Relaxed structures from a DFT study of these cases:
- the sublimation Zr2(C7H17N2O)2(OiPr)6(s) → Zr2(C7H17N2O)2(OiPr)6(g) (C7H17N2O has SMILES CN(C)CC([O-])CN(C)C); molecular crystal, an ordered model of a disordered crystal
- the sublimation 1/2 Zr2(C7H17N2O)2(OiPr)6(s) → ZrC16H38N2O4(g) (C7H17N2O has SMILES CN(C)CC([O-])CN(C)C); molecular crystal, an ordered model of a disordered crystal
- solid Zr2(C7H17N2O)2(OiPr)6 (C7H17N2O has SMILES CN(C)CC([O-])CN(C)C); molecular crystal, an ordered model of a disordered crystal
- gaseous Zr2(C7H17N2O)2(OiPr)6 (C7H17N2O has SMILES CN(C)CC([O-])CN(C)C); an ordered model of a disordered crystal
- gaseous ZrC16H38N2O4, the monomer of Zr2(C7H17N2O)2(OiPr)6 (C7H17N2O has SMILES CN(C)CC([O-])CN(C)C); an ordered model of a disordered crystal

They can include metastable forms, forms that only their symmetry keeps from distorting, and reference structures, such as a clean host or a free molecule. Many lattices were held, and may come from another functional.

The crystal (ZrC16H38N2O4), relaxed in rev-vdW-DF2 with the lattice free:
{"group": "C2/c", "cell": {"a": 21.613, "b": 12.311, "c": 32.148, "beta": 101.18}, "sites": [["C", "8f", 0.0016, 0.3313, 0.4481], ["C", "8f", 0.0029, 0.0693, 0.8968], ["C", "8f", 0.0038, 0.2203, 0.1938], ["C", "8f", 0.0038, 0.0712, 0.9445], ["C", "8f", 0.0421, 0.4031, 0.8752], ["C", "8f", 0.0536, 0.44, 0.8005], ["C", "8f", 0.0554, 0.0033, 0.3866], ["C", "8f", 0.0697, 0.3417, 0.0031], ["C", "8f", 0.0745, 0.2405, 0.1989], ["C", "8f", 0.0757, 0.2087, 0.7235], ["C", "8f", 0.085, 0.3901, 0.8429], ["C", "8f", 0.0875, 0.2077, 0.06], ["C", "8f", 0.0878, 0.3535, 0.1831], ["C", "8f", 0.0939, 0.4061, 0.5635], ["C", "8f", 0.0975, 0.0435, 0.7709], ["C", "8f", 0.1242, 0.1229, 0.7424], ["C", "8f", 0.1389, 0.3305, 0.4009], ["C", "8f", 0.1413, 0.2524, 0.603], ["C", "8f", 0.152, 0.2086, 0.0899], ["C", "8f", 0.1561, 0.4331, 0.6331], ["C", "8f", 0.1632, 0.3152, 0.3313], ["C", "8f", 0.1688, 0.0587, 0.5087], ["C", "8f", 0.1829, 0.2466, 0.9265], ["C", "8f", 0.202, 0.2019, 0.6279], ["C", "8f", 0.2034, 0.4851, 0.7548], ["C", "8f", 0.2048, 0.2529, 0.0697], ["C", "8f", 0.224, 0.1977, 0.8648], ["C", "8f", 0.2246, 0.4485, 0.5128], ["C", "8f", 0.2255, 0.3864, 0.7824], ["C", "8f", 0.2318, 0.0013, 0.0135], ["C", "8f", 0.2368, 0.1902, 0.2406], ["C", "8f", 0.2422, 0.271, 0.3929], ["H", "8f", 0.0014, 0.3551, 0.6346], ["H", "8f", 0.0036, 0.0113, 0.0441], ["H", "8f", 0.0046, 0.3161, 0.4148], ["H", "8f", 0.0055, 0.1386, 0.2949], ["H", "8f", 0.0083, 0.3994, 0.7883], ["H", "8f", 0.011, 0.1537, 0.8863], ["H", "8f", 0.0166, 0.4158, 0.4559], ["H", "8f", 0.0182, 0.2804, 0.2881], ["H", "8f", 0.0189, 0.2263, 0.34], ["H", "8f", 0.0282, 0.4888, 0.8775], ["H", "8f", 0.0337, 0.1241, 0.5481], ["H", "8f", 0.0351, 0.169, 0.703], ["H", "8f", 0.0358, 0.2762, 0.4685], ["H", "8f", 0.0404, 0.2883, 0.9791], ["H", "8f", 0.0438, 0.4731, 0.3046], ["H", "8f", 0.048, 0.3893, 0.5732], ["H", "8f", 0.0496, 0.101, 0.962], ["H", "8f", 0.0501, 0.0864, 0.3983], ["H", "8f", 0.0531, 0.0077, 0.3522], ["H", "8f", 0.055, 0.1674, 0.0776], ["H", "8f", 0.0552, 0.4264, 0.9955], ["H", "8f", 0.0572, 0.001, 0.2522], ["H", "8f", 0.0587, 0.254, 0.7486], ["H", "8f", 0.0655, 0.376, 0.907], ["H", "8f", 0.0657, 0.3625, 0.1493], ["H", "8f", 0.0691, 0.4175, 0.2012], ["H", "8f", 0.0812, 0.0868, 0.7969], ["H", "8f", 0.0838, 0.4324, 0.7767], ["H", "8f", 0.0903, 0.1547, 0.0324], ["H", "8f", 0.0908, 0.3014, 0.8376], ["H", "8f", 0.0932, 0.3651, 0.5329], ["H", "8f", 0.0962, 0.2353, 0.2332], ["H", "8f", 0.0966, 0.2666, 0.7039], ["H", "8f", 0.0976, 0.4944, 0.5594], ["H", "8f", 0.0993, 0.3839, 0.3876], ["H", "8f", 0.102, 0.236, 0.6201], ["H", "8f", 0.1023, 0.0276, 0.9018], ["H", "8f", 0.1169, 0.4221, 0.6509], ["H", "8f", 0.1192, 0.3335, 0.9999], ["H", "8f", 0.1222, 0.2452, 0.3998], ["H", "8f", 0.1234, 0.3692, 0.3191], ["H", "8f", 0.1297, 0.2096, 0.5723], ["H", "8f", 0.1336, 0.0162, 0.285], ["H", "8f", 0.1367, 0.2558, 0.9057], ["H", "8f", 0.1389, 0.3666, 0.1863], ["H", "8f", 0.1401, 0.0241, 0.5302], ["H", "8f", 0.1423, 0.0536, 0.4758], ["H", "8f", 0.1466, 0.2297, 0.3287], ["H", "8f", 0.1473, 0.2588, 0.1177], ["H", "8f", 0.1572, 0.3545, 0.4339], ["H", "8f", 0.1578, 0.4803, 0.1248], ["H", "8f", 0.1653, 0.1648, 0.7621], ["H", "8f", 0.1729, 0.4625, 0.2697], ["H", "8f", 0.1761, 0.4589, 0.7238], ["H", "8f", 0.1771, 0.1455, 0.5166], ["H", "8f", 0.1778, 0.2149, 0.8447], ["H", "8f", 0.1788, 0.4904, 0.5078], ["H", "8f", 0.1833, 0.3424, 0.7884], ["H", "8f", 0.1867, 0.305, 0.9528], ["H", "8f", 0.187, 0.1627, 0.9393], ["H", "8f", 0.1959, 0.1473, 0.2487], ["H", "8f", 0.199, 0.3413, 0.0632], ["H", "8f", 0.1994, 0.3257, 0.312], ["H", "8f", 0.2007, 0.4122, 0.6547], ["H", "8f", 0.2045, 0.2102, 0.0394], ["H", "8f", 0.2105, 0.2322, 0.661], ["H", "8f", 0.2161, 0.3625, 0.5036], ["H", "8f", 0.2191, 0.2609, 0.221], ["H", "8f", 0.2217, 0.0856, 0.0013], ["H", "8f", 0.2256, 0.1109, 0.8743], ["H", "8f", 0.2281, 0.1846, 0.3882], ["H", "8f", 0.2331, 0.2799, 0.7299], ["H", "8f", 0.2393, 0.2862, 0.1537], ["H", "8f", 0.2445, 0.4672, 0.2497], ["H", "8f", 0.2445, 0.2141, 0.5727], ["H", "8f", 0.2451, 0.4504, 0.547], ["N", "8f", 0.0631, 0.316, 0.0463], ["N", "8f", 0.1477, 0.368, 0.5946], ["N", "8f", 0.1888, 0.3434, 0.3759], ["N", "8f", 0.2331, 0.2688, 0.9025], ["O", "8f", 0.056, 0.0339, 0.6256], ["O", "8f", 0.1021, 0.1606, 0.1771], ["O", "8f", 0.1448, 0.4365, 0.8578], ["O", "8f", 0.1451, 0.0663, 0.7097], ["O", "8f", 0.1674, 0.0999, 0.1024], ["O", "8f", 0.1963, 0.0874, 0.6284], ["O", "8f", 0.2379, 0.4919, 0.9436], ["O", "8f", 0.2383, 0.0822, 0.1773], ["Zr", "8f", 0.1358, 0.0241, 0.1581], ["Zr", "8f", 0.2351, 0.4662, 0.8821]]}

A free molecule (32 C, 76 H, 4 N, 8 O and 2 Zr atoms), relaxed in rev-vdW-DF2:
122
pbc="F F F"
H -1.179 4.205 -3.425
H -1.047 5.55 -2.253
H -2.541 5.331 -3.224
H -3.591 4.061 0.006
H -3.894 5.273 -1.267
H -2.488 5.466 -0.172
H 3.124 -2.099 3.878
H 2.468 -1.017 5.147
H 4.233 -1.324 5.033
H 4.036 1.984 3.584
H 4.767 0.976 4.865
H 3.045 1.467 4.988
H -3.437 -3.091 2.749
H -3.666 -1.555 3.629
H -3.401 -3.077 4.536
H -0.059 -1.272 4.743
H -1.359 -1.988 5.74
H -1.652 -0.475 4.826
H 0.518 4.265 3.452
H 1.187 3.121 2.25
H -0.305 4.026 1.881
H -2.496 2.077 4.26
H -2.495 3.382 3.045
H -1.732 3.649 4.641
H -4.611 0.274 -1.532
H -4.489 1.936 -0.899
H -6.011 1.013 -0.71
H -4.468 0.871 2.75
H -5.946 1.343 1.859
H -4.44 2.293 1.678
H 1.786 2.497 -0.247
H 3.482 2.057 0.1
H 3.12 3.612 -0.699
H 4.766 2.813 -2.637
H 4.403 1.267 -3.458
H 4.996 1.27 -1.772
H 2.672 -1.972 -4.8
H 2.317 -3.558 -5.549
H 3.27 -3.473 -4.048
H -0.04 -4.663 -2.755
H 1.72 -4.965 -2.749
H 0.778 -5.223 -4.24
H -0.031 -4.195 -0.291
H -1.671 -4.885 -0.225
H -1.154 -3.688 1.006
H -3.335 -2.428 0.319
H -3.636 -3.56 -1.035
H -3.482 -1.805 -1.341
H -1.635 2.955 0.057
H -0.329 3.587 -0.967
H 2.469 1.133 2.155
H 1.399 0.316 3.322
H -1.089 -3.233 3.585
H -0.004 1.932 4.117
H -4.85 -0.621 0.781
H 2.331 2.467 -2.718
H 0.291 -2.825 -4.422
H -1.41 -3.078 -1.988
H -2.204 1.239 -1.573
H 1.737 -1.83 2.178
H 1.509 0.728 -4.348
H 0.727 -0.777 -4.903
H 0.028 0.803 -5.374
H -2.095 -0.064 -4.425
H -2.137 -0.545 -2.69
H -1.268 -1.559 -3.866
H 2.312 -3.873 -0.905
H 1.72 -3.31 0.679
H 3.43 -3.829 0.506
H 3.818 -2.562 -2.187
H 4.973 -2.473 -0.812
H 4.361 -0.97 -1.599
H -1.302 2.062 -3.718
H 0.336 2.207 -2.995
H 3.729 -0.204 0.494
H 4.099 -1.689 1.418
O -1.287 -1.567 2.403
O -0.824 1.399 2.317
O -3.01 0.268 0.622
O 2.36 0.568 -1.93
O 1.186 -2.278 -2.646
N -2.326 3.932 -1.67
N 3.502 -0.048 3.536
O -0.896 -1.61 -0.646
O -0.327 0.938 -0.723
O 1.054 -0.484 0.773
C -1.743 4.794 -2.689
C -3.108 4.723 -0.727
C 3.318 -1.175 4.441
C 3.851 1.153 4.281
C -3.121 -2.514 3.631
C -1.143 -1.452 4.801
C 0.257 3.519 2.683
C -1.905 2.907 3.845
C -4.912 0.936 -0.706
C -4.847 1.276 1.8
C 2.818 2.554 -0.626
C 4.356 1.8 -2.496
C 2.424 -3.024 -4.591
C 0.88 -4.581 -3.351
C -1.08 -3.97 -0.056
C -3.103 -2.642 -0.736
C -1.33 3.098 -0.992
C 2.32 0.191 2.707
C -1.616 -2.252 3.587
C -0.582 2.39 3.282
C -4.411 0.392 0.633
C 2.917 1.864 -1.987
C 1.138 -3.132 -3.767
C -1.599 -2.825 -0.925
C -1.19 1.683 -1.572
C 2.069 -0.903 1.664
C 0.545 0.249 -4.566
C -1.521 -0.526 -3.596
C 2.584 -3.32 0.002
C 4.1 -1.99 -1.295
C -0.604 1.632 -2.971
C 3.317 -1.169 0.832
N -0.278 0.232 -3.341
N 2.954 -1.943 -0.373
Zr -1.13 -0.105 1.089
Zr 0.96 -0.739 -1.388

A free molecule (32 C, 76 H, 4 N, 8 O and 2 Zr atoms), relaxed in rev-vdW-DF2:
122
pbc="F F F"
H -5.763 -1.607 -3.091
H -4.45 -0.424 -3.285
H -5.706 -0.153 -2.04
H -4.537 -3.02 0.012
H -5.833 -3.057 -1.213
H -5.757 -1.705 -0.038
H 2.53 2.689 3.933
H 1.405 2.091 5.194
H 1.875 3.824 5.138
H -1.452 3.994 3.734
H -0.359 4.587 5.017
H -1.011 2.918 5.101
H 0.668 -3.482 4.027
H 2.309 -4.025 4.496
H 1.729 -4.261 2.82
H 2.624 -0.245 4.143
H 2.807 -1.587 5.308
H 1.175 -1.07 4.781
H -3.222 -1.425 5.052
H -1.755 -2.282 4.494
H -1.66 -0.556 4.944
H -3.51 0.691 1.893
H -2.762 1.202 3.43
H -4.325 0.334 3.444
H -0.995 -4.555 -1.713
H -2.591 -4.15 -1.03
H -1.947 -5.813 -0.88
H -1.426 -4.35 2.585
H -2.186 -5.712 1.708
H -2.855 -4.058 1.559
H -1.602 3.706 0.342
H -3.215 3.563 -0.409
H -2.253 2.09 -0.05
H -2.274 5.192 -2.302
H -0.821 4.673 -3.205
H -0.683 5.181 -1.497
H 2.102 2.643 -4.764
H 3.595 2.134 -5.608
H 3.698 3.003 -4.057
H 4.502 -0.505 -3.005
H 5.026 1.199 -2.907
H 5.105 0.331 -4.462
H 4.12 -0.559 -0.575
H 4.622 -2.267 -0.611
H 3.56 -1.675 0.707
H 2.016 -3.651 0.035
H 3.017 -4.041 -1.397
H 1.279 -3.663 -1.585
H -3.137 -1.261 0.104
H -3.618 0.186 -0.809
H -0.777 2.397 2.243
H -0.051 1.218 3.361
H 3.314 -2.329 2.966
H -3.234 -1.715 2.57
H -0.091 -4.975 0.57
H -2.25 2.739 -2.501
H 2.654 0.156 -4.551
H 2.768 -1.742 -2.255
H -1.588 -1.959 -1.634
H 2.104 1.387 2.191
H -0.701 1.807 -4.243
H 0.66 0.867 -4.913
H -1.019 0.41 -5.338
H -0.402 -1.858 -4.545
H 0.144 -2.064 -2.841
H 1.213 -1.269 -4.021
H 4.1 1.834 -0.956
H 3.501 1.219 0.606
H 4.23 2.858 0.518
H 2.956 3.55 -2.119
H 3.051 4.635 -0.687
H 1.462 4.258 -1.454
H -2.369 -0.839 -3.689
H -2.263 0.761 -2.88
H 0.667 3.606 0.627
H 2.211 3.764 1.515
O 1.517 -1.695 2.206
O -1.396 -0.848 2.292
O -0.641 -3.007 0.443
O -0.336 2.488 -1.791
O 2.305 1.011 -2.707
N -4.281 -1.693 -1.602
N 0.519 3.269 3.635
O 1.443 -1.102 -0.821
O -0.994 -0.191 -0.709
O 0.683 0.888 0.785
C -5.086 -0.931 -2.547
C -5.144 -2.398 -0.662
C 1.634 2.948 4.517
C -0.632 3.71 4.411
C 1.712 -3.579 3.684
C 2.217 -1.219 4.454
C -2.294 -1.323 4.467
C -3.346 0.405 2.943
C -1.677 -4.745 -0.87
C -1.925 -4.643 1.649
C -2.199 3.136 -0.389
C -1.319 4.649 -2.223
C 3.12 2.253 -4.621
C 4.515 0.455 -3.539
C 3.791 -1.585 -0.366
C 2.192 -3.411 -1.026
C -3.281 -0.871 -0.916
C 0.155 2.142 2.775
C 2.255 -2.206 3.288
C -2.593 -0.924 3.022
C -1.013 -4.363 0.454
C -1.551 3.208 -1.771
C 3.096 0.919 -3.87
C 2.548 -1.934 -1.185
C -1.886 -0.895 -1.561
C 1.207 1.826 1.706
C -0.366 0.802 -4.533
C 0.168 -1.399 -3.712
C 3.606 2.115 -0.019
C 2.449 3.856 -1.196
C -1.818 -0.245 -2.931
C 1.587 3.072 0.915
N -0.405 -0.084 -3.355
N 2.28 2.678 -0.33
Zr 0.031 -1.237 0.993
Zr 0.803 0.905 -1.392

A free molecule (16 C, 38 H, 2 N, 4 O and 1 Zr atoms), relaxed in rev-vdW-DF2:
61
pbc="F F F"
H -1.88 0.74 4.428
H -3.252 1.87 4.196
H -1.926 2.267 5.338
H -1.037 4.4 2.565
H -1.41 4.324 4.309
H -2.727 4.137 3.107
H 0.308 3.076 -1.591
H 1.506 3.381 -0.3
H 1.759 4.062 -1.934
H 4.088 2.85 -2.054
H 4.144 1.092 -1.743
H 3.796 2.226 -0.407
H 2.988 -3.147 -2.238
H 2.469 -4.826 -2.563
H 2.761 -4.286 -0.883
H -1.016 -4.314 -1.111
H 0.373 -4.981 -0.208
H 0.042 -5.534 -1.876
H -2.355 -2.501 -3.272
H -3.75 -1.526 -3.814
H -3.302 -1.561 -2.083
H -3.067 1.001 -2.029
H -3.542 1.087 -3.755
H -1.998 1.805 -3.213
H -1.15 2.537 1.246
H -2.728 1.874 1.754
H 2.001 1.749 -2.859
H 0.542 -3.241 -2.739
H -1.586 -0.38 -4.344
H -1.624 -0.219 2.477
H 1.052 -2.831 1.662
H -0.514 -2.076 2.032
H 0.812 -1.992 3.243
H 2.947 -1.524 1.092
H 2.854 -0.694 2.684
H 2.868 0.259 1.153
H 0.911 1.346 1.743
H 0.593 0.46 3.263
O 1.6 0.811 -1.074
O 0.834 -2.422 -0.866
O -0.876 -0.471 -2.426
O -1.246 0.086 0.478
N -1.388 2.471 3.32
C -2.151 1.803 4.367
C -1.658 3.902 3.324
C 1.383 3.188 -1.379
C 3.632 2.029 -1.479
C 2.37 -3.978 -1.866
C 0.024 -4.661 -1.204
C -2.904 -1.562 -3.11
C -2.693 0.964 -3.064
C -1.639 1.897 2
C 2.139 1.921 -1.771
C 0.914 -3.54 -1.735
C -1.978 -0.363 -3.306
C -1.071 0.485 1.82
C 0.572 -1.98 2.16
C 2.517 -0.666 1.628
C 0.425 0.45 2.167
N 1.05 -0.732 1.536
Zr 0.195 -0.539 -0.799

A free molecule (16 C, 38 H, 2 N, 4 O and 1 Zr atoms), relaxed in rev-vdW-DF2:
61
pbc="F F F"
H 1.366 4.072 -2.688
H 1.302 3.485 -4.381
H 2.795 4.244 -3.734
H 3.762 0.768 -3.649
H 4.172 2.401 -4.242
H 2.813 1.497 -4.986
H 0.624 -3.221 2.82
H 0.286 -3.689 1.13
H 1.683 -4.4 1.995
H 1.842 -2.855 -0.743
H 3.268 -3.542 0.092
H 3.227 -1.805 -0.327
H -3.859 1.749 2.084
H -4.75 0.646 3.17
H -4.133 0.053 1.599
H -3.424 -1.269 4.367
H -1.666 -1.396 4.078
H -2.814 -1.823 2.778
H -4.34 -3.02 -1.351
H -3.876 -1.294 -1.273
H -4.164 -2.213 0.232
H -1.732 -1.762 -2.642
H -2.198 -3.488 -2.763
H -0.609 -3.031 -2.086
H 1.838 0.38 -2.476
H 0.653 1.245 -3.493
H 2.759 -2.142 2.105
H -2.404 0.984 3.964
H -2.18 -3.646 -0.252
H 0.074 2.708 -1.579
H -0.594 2.889 2.182
H -0.804 3.021 0.422
H 0.504 3.955 1.227
H 2.374 2.705 2.293
H 2.437 0.916 2.072
H 1.188 1.64 3.122
H 2.34 1.142 -0.228
H 2.145 2.919 -0.287
O 1.193 -1.151 1.237
O -1.536 0.475 2.181
O -1.563 -1.714 0.02
O -0.292 0.748 -1.076
N 2.463 2.297 -3.024
C 1.953 3.583 -3.479
C 3.341 1.711 -4.027
C 1.089 -3.483 1.857
C 2.618 -2.656 0.015
C -3.917 0.714 2.453
C -2.63 -1.131 3.616
C -3.756 -2.276 -0.787
C -1.67 -2.744 -2.147
C 1.391 1.371 -2.665
C 1.962 -2.335 1.357
C -2.597 0.308 3.105
C -2.279 -2.658 -0.749
C 0.63 1.766 -1.394
C -0.06 3.001 1.231
C 1.772 1.78 2.201
C 1.596 1.958 -0.216
N 0.85 1.855 1.056
Zr -0.464 -0.245 0.679

A free molecule (16 C, 38 H, 2 N, 4 O and 1 Zr atoms), relaxed in rev-vdW-DF2:
61
pbc="F F F"
H 1.461 -3.258 -0.159
H 2.659 -3.319 -1.492
H 0.982 -2.703 -1.769
H 3.023 0.3 -1.775
H 1.883 -0.701 -2.71
H 3.557 -1.294 -2.422
H -2.348 0.634 -1.665
H -1.884 -0.477 -2.982
H -3.56 -0.49 -2.349
H -1.686 -2.999 -2.497
H -3.346 -3.03 -1.834
H -1.974 -3.597 -0.84
H -2.188 3.316 0.008
H -0.919 3.803 1.164
H -2.639 4.101 1.551
H -4.165 2.05 2.112
H -3.441 0.417 2.09
H -3.688 1.3 0.559
H 0.11 3.787 -3.594
H -0.901 3.397 -2.172
H -0.609 2.158 -3.424
H 1.015 4.069 -0.594
H 2.078 4.458 -1.98
H 2.6 3.267 -0.749
H 4.077 -0.624 -0.005
H 3.776 -2.33 0.414
H -2.714 -1.308 -0.142
H -1.769 2.133 2.814
H 1.819 2.135 -2.845
H 3.568 -0.64 2.323
H -1.016 -0.219 3.305
H 0.693 0.286 3.42
H 0.13 -1.172 4.317
H -0.511 -3.19 3.031
H -0.388 -3.129 1.232
H -1.615 -2.154 2.067
H 1.838 -2.84 1.816
H 2.024 -2.011 3.367
O -0.72 -1.267 -0.686
O -1.07 1.154 1.157
O 0.733 1.467 -1.244
O 2.043 0.372 1.356
N 2.237 -1.366 -0.738
C 1.817 -2.742 -1.059
C 2.709 -0.729 -1.983
C -2.499 -0.379 -2.071
C -2.288 -2.85 -1.585
C -1.937 3.396 1.078
C -3.414 1.412 1.62
C -0.153 2.996 -2.875
C 1.736 3.649 -1.313
C 3.298 -1.337 0.307
C -2.08 -1.435 -1.048
C -2.016 2.02 1.735
C 1.08 2.521 -2.108
C 2.718 -0.822 1.632
C 0.018 -0.578 3.387
C -0.587 -2.541 2.136
C 1.752 -1.859 2.305
N 0.345 -1.406 2.208
Zr 0.344 0.198 0.197
